First-principles data

[PBE+U] GdPd2Al [Pnma]: cell parameter a = 7.402 angstrom, lattice constant b = 7.083 angstrom, lattice parameter c = 5.804 angstrom